First-principles data

With ωB97X-D3(BJ), we obtain for the Ga(CH3)3···O pre-reaction complex for gas-phase abstraction leading to Ga(CH2)(CH3)2 + OH (on the triplet surface) a distance between the C and H atoms whose bond is broken in the reaction of 1.09 Å, a MBO of the C–H bond that breaks in the reaction of 0.96, an O-H internuclear distance for the bond formed in going from reactants to products of 3.09 Å and an O–H Mayer BO (bond made in the reaction) of 0.00. With HSE06 on r2SCAN geometries, we obtain for 4H-SiC (P63mc) with B on 6.25% of the C sites (3.0×10²¹ cm⁻³) (periodic array of neutral dopants, site beside 4 Si (quasi-cubic), at the undoped r2SCAN lattice, site symmetry 3m, no spin-orbit coupling) (remark: not checked against measurements; another form is close in energy, and other methods may prefer it; unreliable, as the coarse k-mesh may polarize the carriers falsely; its carriers are neither clearly free nor bound) an energy of the minority-spin conduction band edge relative to the majority-spin edge of 0.021 eV. With ωB97X-D3(BJ), we obtain for the gas-phase ligand exchange HfCl4 + BBr3 → HfBrCl3 + BBr2Cl a r(Hf–Br) for the bond formed in the first product of 2.46 Å, a Mayer bond order of the first product's new hafnium–bromine bond of 1.16, a Hf Hirshfeld charge (first product) of 0.62 e, a B-Cl bond length in the second product (bond formed by the reaction) of 1.73 Å, a B–Cl Mayer bond order in the second product (new bond) of 1.36 and a net charge on B in the second product from Hirshfeld population analysis of 0.11 e. Calculations on CH3OH adsorbed on Rh(111) precovered with 11.9 F per nm² (1.01 nm² cell) with RPBE//rev-vdW-DF2 (remark: the same calculation in rev-vdW-DF2 missed its lab check on clean surfaces) yield an adsorption energy E_ads (negative = bound) of -0.46 eV and a shift in adsorption energy vs. the clean surface (positive if weaker) of -0.43 eV. Calculations on the ligand transfer O* + Htfac → O-H* + tfac* (tfac = trifluoroacetylacetonate), which hands tfac to a top Hf atom (originally bonded to 5 O) on clean amorphous HfO2 surface (in-plane supercell area: 1.19 nm2) with HSE06-D3(BJ)//r2SCAN+rVV10 (remark: not checked against measurements; one patch of a glass that a learned potential made) yield a pre-reaction adsorption energy, negative for a bound state of -1.71 eV and a ΔE_rxn (separated reactants → product) of -3.24 eV. With binary-encounter-Bethe (BEB) theory on G0W0 levels//ωB97X-D3(BJ), we obtain for gaseous Al(tBu) (name: (tert-butyl)aluminium) (remark: not checked against measurements) a total electron ionization cross section at 8 eV of 0.201 Å², a total electron ionization cross section at 10 eV of 0.927 Å², a total electron ionization cross section at 12 eV of 1.76 Å², a total electron ionization cross section at 15 eV of 3.73 Å², a total electron ionization cross section at 20 eV of 7.51 Å² and a total electron ionization cross section at 30 eV of 12.4 Å². Calculations on the cleavage of the Si–N bond of the silicon nitride cluster model SiF3-NHSi(NH2)3 by H3PO4 in aqueous solution (with 3 extra explicit water molecules and 1 M etchant, via an associative route) with ωB97M-V/C-PCM//B3LYP-D4 (remark: this method missed its lab check) yield a Gibbs free energy change from the separated reactants to the product complex at 25 °C of -47.7 kJ mol⁻¹. Calculations on a Ga atom (bonded to 4 O at 1.82 to 1.89 Å) (the 3rd highest in coupling of 3 such) in amorphous mixed oxide of indium, gallium and zinc in the atomic proportions 1:2:1 (pristine, quenched model 6) with r2SCAN meta-GGA (remark: such values missed their lab check; a learned potential made the glass) yield a ⁷¹Ga QCC (C_Q) of -15.0 MHz and an EFG asymmetry parameter η of 0.50. Calculations on an H atom (neighbours Ga at 1.53 Å (which has 3 O); nearest O at 2.35 and 2.58 Å) at an O vacancy holding one H (charge -1; as H on metal; the missing O was bonded to 2 Ga and 1 Zn; nearest metals Ga at 1.6 Å, Zn at 1.7 Å, Ga at 1.9 Å, Ga at 2.9 Å and Zn at 3.4 Å) in amorphous mixed oxide of indium, gallium and zinc in the atomic proportions 1:3:2 with r2SCAN meta-GGA (remark: such values missed their lab check, which had only other elements; a learned potential made the glass; it may ionize in a larger cell; metals trap two of the electrons, and in HSE06 such forms are almost never as stable as charge +1) yield a NQCC C_Q for ²H of 0.080 MHz and an EFG asymmetry parameter η of 0.08. With r2SCAN meta-GGA, we obtain for an O atom (bonded to 1 In and 2 Ga; 2.83 Å from the defect) at an O vacancy (charge +2; the missing O was bonded to 1 In, 2 Ga and 1 Zn; nearest metals Ga at 1.9 Å, Zn at 2.2 Å, In at 2.3 Å, Ga at 2.4 Å and Ga at 3.5 Å) in amorphous mixed oxide of indium, gallium and zinc in the atomic proportions 1:4:1 (remark: not checked against measurements; a learned potential made the glass; includes a lasting rearrangement of the glass; without the cell's charged background, about 0.2 eV higher per unit of positive charge; with the core hole its sign may differ) an O 1s BE shift (initial state only) vs. mean O BE of the defect-free film of 0.24 eV and an initial-state ΔBE(O 1s) vs. the same atom without the defect of 0.20 eV. Calculations on the reaction Si-H* + PCl3 → Si-PCl2* + HCl (ligand exchange on a hydrogen-ended surface) on H/Si(100)-(2×1) with one H at each end of every dimer (computational cell spanning 1.18 nm^2) with HSE06-D3(BJ)//r2SCAN+rVV10 with a CCSD(T) cluster correction (remark: not checked against measurements; a lower path may exist) yield an activation energy from the adsorbed state of 2.31 eV, an E(TS) − E(separated reactants) of 1.92 eV, a reverse barrier from the adsorbed products of 2.39 eV and an overall kinetic barrier (largest E_later − E_earlier over all pairs of states, counting desorption) of 2.31 eV. With LAK ΔSCF on r2SCAN geometries, we obtain for an In atom (neighbours O at 2.12, 2.15, 2.19, 2.20 and 2.39 Å; H at 1.80 Å; nearest metal In at 3.27 Å; 1.8 Å from the defect) at interstitial H (charge -1; as H on metal; nearest metals In at 1.8 Å, In at 2.1 Å, In at 3.1 Å, Ga at 3.3 Å and Ga at 3.3 Å) in amorphous ternary oxide containing indium and gallium in a mole ratio of 1 to 1 (remark: not checked against measurements; a learned potential made the glass; usually not the lowest form at this charge; includes a lasting rearrangement of the glass; without the cell's charged background, about 0.2 eV higher per unit of positive charge) an In 3d core-level binding energy shift relative to the In average in the defect-free film of -0.37 eV. With rev-vdW-DF2//r2SCAN+rVV10, we obtain for the reaction GeH4(g) → GeH3* + H* (dissociative adsorption) at the two atoms of one dimer (bare As and bare As) on clean GaAs(001)-c(4×4)β (the dimer is the middle one of its block, 1.28 nm² cell) (remark: r2SCAN+rVV10 missed its lab check on barriers; other bonds change too) a reverse barrier height E_b,rev of 0.77 eV. Calculations on a Ti substitutional in diamond-cubic germanium (Fd-3m) with r2SCAN with HSE06 band edges (remark: a further charge may be stable; this method missed its lab check) yield a most positive stable charge state of 0.00 e and a lowest stable charge state of -1 e. Calculations on a defect pair of an As atom occupying a Si lattice site and a Ga atom occupying a Si lattice site in alpha-quartz silica (charge -1, spin 1/2, about C1 symmetry, nucleus: O with 1 Si at 1.62 Å and 1 As at 1.75 Å, 1.75 Å from the atom with the most spin) with r2SCAN on HSE06 geometries (remark: this charge is never the stable one; in a test radical the isotropic part was over 25% off the all-electron value) yield a Fermi contact hyperfine coupling a_iso of ¹⁷O of -41.8 MHz and an anisotropic part b of the ¹⁷O hyperfine interaction (A∥ = a_iso + 2b) of -7.12 MHz. Calculations on Au on Al's site in wurtzite AlN (P63mc) (charge -2, atom: N with 3 Al at 1.82 Å and 1 Au at 2.21 Å, 2.2 Å from the defect) with r2SCAN ΔSCF (remark: such values missed their lab check) yield a binding-energy shift of the N 1s photoemission peak from its position in the defect-free material of -1.57 eV, an initial-state contribution to the N 1s core-level shift relative to the perfect crystal of -1.22 eV and a core-hole screening component of the nitrogen 1s XPS chemical shift vs. the defect-free crystal of -0.35 eV. Calculations on tetragonal P42/nmc Hf0.75Zr0.25O2 with Sr substituting 6.25% of the cation sites and charge-compensating vacancies on 3.12% of the O sites (σ = 0, single SQS configuration, Hf23Zr7Sr2O62) with r2SCAN meta-GGA (remark: the same calculation in r2SCAN+rVV10 missed its lab check; the tetragonal cell is distorted, and is tetragonal only on average) yield a ΔE vs. Pca2_1 of -15.0 meV per formula unit. With HSE06 hybrid DFT, we obtain for an Au atom occupying a Si lattice site in zinc-blende silicon carbide (3C polytype, charge -1, spin 1, about C3v symmetry, nucleus: C with 3 Si at 1.81 to 1.82 Å and 1 Au at 2.11 Å, 2.11 Å from the atom with the most spin) (remark: the ground state is unsure) a principal ¹³C hyperfine coupling constant of smallest magnitude of -2.62 MHz, an A(¹³C) principal value (second largest in magnitude) of -2.62 MHz, a ¹³C hyperfine principal value A_zz (largest in magnitude) of -7.11 MHz and a core-polarization correction to the ¹³C Fermi-contact hyperfine coupling of -1.56 MHz. Calculations on an In atom occupying a Si lattice site in hexagonal Ti3SiC2 (titanium silicon carbide) (P63/mmc) with PBEsol on r2SCAN geometries (remark: not checked against measurements) yield a dissolution energy of In with elemental bulk In and Si as reference states of 1.03 eV. Calculations on an In atom (bonded to 6 O; 3.95 Å from the defect) at an O vacancy (charge +2; the missing O was bonded to 2 In and 2 Ga; nearest metals Ga at 2.0 Å, Ga at 2.1 Å, In at 2.6 Å, In at 2.7 Å and In at 3.6 Å) in amorphous ternary oxide containing indium and gallium in a mole ratio of 3 to 1 with LAK on r2SCAN geometries (remark: such values missed their lab check, which had only other elements; a learned potential made the glass) yield a quadrupole coupling constant C_Q of ¹¹⁵In of 210 MHz. Calculations on a gain peak (mostly the antisymmetric deformation of CH3 bonded to Si) in the infrared difference spectrum (after less before, reacting groups only, field normal to the surface, 20 cm-1 line width) of the step O-H* + SiMe3(NMe2) → O-SiMe3* + HNMe2 on hydroxyl-covered monoclinic ZrO2(001) with 7.5 bridged OH groups per nm² (slab model with a cell area of 1.1 nm²) with r2SCAN+rVV10 (remark: such values missed their lab check in r2SCAN+rVV10; the product may have lower forms) yield a wave number (harmonic) of 1464 cm⁻¹. Calculations on the conversion of adsorbed N2H4 and adsorbed bromine into adsorbed NH2NH and adsorbed HBr on Hf/N-terminated HfN(100) with optB88-vdW//rev-vdW-DF2 (remark: the same calculation in rev-vdW-DF2 missed its lab check; freeing the products takes more than this barrier; the path's real top is probably higher; probably too high; only an estimate, as no saddle converged; a reactant or product has no intact minimum) yield a barrier height from the separately adsorbed reactants of 1.66 eV. Calculations on Co(CO)3(NO) adsorbed on the H-precovered (12.8 nm⁻²), Co/Si-terminated CoSi(100) surface (periodic surface cell of 1.17 square nanometres) with rev-vdW-DF2 (remark: this method missed its lab check on clean surfaces; the layer rearranges into a higher form than its reference, and a lower one may exist; an adsorbed state may be short-lived; it may split as it lands; a pose with a barely broken bond is lower) yield a shift in adsorption energy vs. the clean surface (positive if weaker) of 1.23 eV. Calculations on Zn at the Σ5 (310)[001] symmetric tilt grain boundary in bcc Mo (substituting for Mo, 6.37 solute atoms per nm²) with LAK + Landauer transport (remark: the same calculation in r2SCAN missed its lab check on pure metals' clean boundaries; the solute changed the boundary's structure; may not be converged) yield an impurity-induced excess boundary resistance (resistance × area) of 0.649 fΩ m², a specific resistance of 1.35 fΩ m², a 1 − T̄ (T̄ = mean electron transmission probability) of 61.6 % and a Landauer conductance per unit area of 0.4554 ×10¹⁵ S/m². Calculations on Ir interstitial migration in cubic WN (tungsten mononitride) (Pm-3m) with RPBE on r2SCAN geometries (remark: not checked against measurements) yield an E_m (3D) of 4.91 eV, a solution energy at the highest saddle point, relative to bulk Ir of 7.95 eV, an E_int − E_min, with E_int for the true interstitial and E_min for the lowest-energy form, on a host site of 0.49 eV and an activation energy for migration as a true interstitial, with no stop on a host atom's site of 5.19 eV. Calculations on a Si atom (bonded to 3 O at 1.62 to 1.66 Å and 1 Si at 2.49 Å; 1.5 Å from the defect's centre; 0.5 Å into the amorphous SiO2 from the SiO2/Hf0.5Zr0.5O2 interface nearest the channel's lower face) at an O vacancy (charge 0; 1.7 Å into the amorphous SiO2 from the SiO2/Hf0.5Zr0.5O2 interface nearest the channel's lower face) in a stack of Hf0.5Zr0.5O2/SiO2/Si(001) with PBEsol ΔSCF on HSE06 geometries (remark: atoms' shifts narrowly missed their lab check; one small model of the interface; a final state kept from drawing electrons into an empty level; the frozen core made Si's shifts 12% too large in test molecules; includes this model's interface dipole) yield a Si 2p CLS vs. the average BE inside defect-free Si of 2.74 eV, an initial-state term of the Si 2p XPS chemical shift, measured from the mean peak position within the Si layer of the defect-free model of 1.47 eV and a core-hole relaxation contribution to the Si 2p photoelectron binding-energy shift, with zero at the mean line inside the defect-free silicon of 1.27 eV. Calculations on a (375) slab of NiSi2 (nickel disilicide) (fluorite-type, no reconstruction, stepped surface with (111) terraces ending in a full Si-Ni-Si layer, edge termination ranked most stable by PBEsol at the midpoint of the chemical potential range, minimum coordination number 5 (on Si), 1 extra Si atom per period with respect to the crystal and its terraces) with LDA on rescaled PBEsol geometries (remark: not checked against measurements) yield an electron work function of 4.87 eV. With RPBE, we obtain for Mn at the Ir/SiO2 coincidence phase boundary, (111) plane of Ir against the O-terminated (0001) plane of α-quartz SiO2 (solute coverage 1 atom per 0.83 nm², 13:4 coincidence cell, 13.9° rotation, SiO2 strained -0.4% and -0.4%) (remark: the same calculation in r2SCAN missed its lab check; an idealized interface, with no sites tried inside the SiO2; the partner has distorted; the fracture surfaces are metastable; the bare oxygen-rich face may have a lower form) a Rice-Wang strengthening energy per solute atom (positive = strengthening, negative = embrittling), solute remaining on the Ir surface of 0.88 eV. Calculations on a Mn atom occupying a Ge lattice site in rutile germanium dioxide (P42/mnm) (charge -1, spin 2, about D2h symmetry, nucleus: O with 2 Ge at 1.81 Å and 1 Mn at 2.04 Å, 2.04 Å from the atom with the most spin, mean of 2 alike) with HSE06 hybrid DFT yield a Fermi contact hyperfine coupling a_iso of ¹⁷O of -22.0 MHz, an anisotropic part b of the ¹⁷O hyperfine interaction (A∥ = a_iso + 2b) of -2.05 MHz, a C_Q(¹⁷O) of 6.70 MHz, an EFG asymmetry parameter η of 0.76, a Voronoi spin population of the atom of 0.065 electrons and an integrated s spin density inside the atomic PAW sphere of 0.009 electrons. With RPBE on r2SCAN geometries, we obtain for Ta on Nb's site in Nb2N (P-31m) (rich limits set by the pure elements or spontaneous vacancies, ignoring other compounds) (remark: not checked against measurements) a heat of solution of bulk tantalum at the Nb-rich limit of 0.02 eV and a heat of solution of bulk tantalum at the N-rich limit of -1.20 eV. With ωB97X-D3(BJ), we obtain for the gas-phase reaction Al(CH3CH(CH3)O)(CH3)2 + Si(OH)3(Si(OH)3) → Al(CH3CH(CH3)O)(Si(OH)3)(CH3) + Si(OH)3(CH3) (second reactant: a molecular model of an oxygen vacancy, which is an Si-Si bond; surface modeled: silica) (remark: another of the model's groups binds in the highest saddle, which may lie too low) an entropy change at 298 K and 1 bar from the separated reactants to the singlet activated complex of step 1 of 2 of -263.8 J/(mol K) and a change in zero-point energy from the free reactants to the transition state of step 1 of 2 on the singlet surface of 13.6 kJ mol⁻¹. Calculations on an In atom (neighbours O at 2.07, 2.13, 2.18 and 2.19 Å; H at 1.86 Å; nearest metal In at 3.18 Å; 1.86 Å from the defect) at an O vacancy holding two H (charge +2; as one H on metal and a hydroxyl; the missing O was bonded to 3 In; nearest metals In at 2.0 Å, In at 2.1 Å, In at 2.3 Å, Zn at 3.4 Å and In at 3.6 Å) in amorphous ternary oxide containing indium and zinc in a mole ratio of 5 to 1 with r2SCAN meta-GGA (remark: not checked against measurements; a learned potential made the glass; without the cell's charged background, about 0.2 eV higher per unit of positive charge; with the core hole its sign may differ) yield an In 1s BE shift (initial state only) vs. mean In BE of the defect-free film of 0.72 eV and an initial-state ΔBE(In 1s) vs. the same atom without the defect of 0.57 eV.